[PET-OMAD-S (machine-learned potential)] HgMgTe2 (#122): energy of formation = -0.47 eV/atom
[HSE06] ZnAg2Cl4 (#82): energy of formation = -0.92 eV/atom